Computed values

Al3As2Sb (#119)
functional: GGA-PBE
volume: 26 Å³ per atom

dipotassium triselenide (K2Se3) (#36), -3% (010) biaxial strain
functional: GW (G₀W₀@PBE)
computed Eg^dir: 1.516 eV

carborundum (SiC) (#194)
functional: r2SCAN+D3(BJ)
near-Fermi-level density of states (DOS, window half-width ≈ 0.2 eV): 0.082 states/eV per atom
total-energy difference E − E_R3m: 815.6 meV atom⁻¹

ZnCdO2 (#123), +3.6% (100) biaxial strain
functional: GGA-PBEsol
remark: without LO-TO splitting
highest Γ-point phonon frequency: 410 cm-1

tungsten(VI) sulfide (WS3) (#113)
functional: r²SCAN
remark: doubtful: it includes the strain energy of another functional's geometry
total-energy difference E − E_P6/mmm: -216.9 meV atom⁻¹

MnFe3Ge8 (#21), uniaxially strained by -2% along [010]
functional: DFT-LDA
magnetic moment per atom: 0.3 μ_B/atom

Na4Au2CSe (Amm2)
functional: revTPSS
remark: doubtful: it includes the strain energy of another functional's geometry
E_f: -0.1 eV atom⁻¹

rutile GeO2 (P42/mnm)
functional: GGA-PBE
mass density: 6.017 g/cc
mean nearest-neighbour distance: 1.892 Å
cell parameter a: 4.467 Å
c-axis length: 2.894 Å
average Ge-site bond length (6 nearest neighbors): 1.908 Å
observed: density 6.286 g/cm³ (rutile, 293 K, X-ray), a = 4.4, c = 2.9 Å (tetragonal)

TiSiC2 (#186), uniaxial [0001] strain of +1.6%, laterally clamped
functional: GGA-PBEsol
mean nearest-neighbour distance: 1.927 Å
shortest bond length from C to its first coordination sphere: 1.894 Å
longest C–X distance (X = first-shell neighbor): 2.122 Å

PdAu3Sn (#156)
functional: r²SCAN
cell parameter a: 4.483 Å
c-axis length: 5.650 Å
mass density: 13.78 g/cc
mean nearest-neighbour distance: 2.736 Å
shortest bond length from Sn to its first coordination sphere: 2.760 Å
longest Sn–X distance (X = first-shell neighbor): 3.267 Å

PbGeO2, sheet
functional: rev-vdW-DF2
E_vac − E_CBM: 2.5 eV

Mo3SiC4 (#215)
functional: PET-OMat-S (machine-learned potential)
arithmetic mean of the Voigt and Reuss shear moduli: 44.32 GPa
aggregate Young's modulus Y (VRH): 124.5 GPa
elastic stiffness constant C11: 263.0 GPa
elastic stiffness constant C12: 194.5 GPa
elastic stiffness constant C44: 52.68 GPa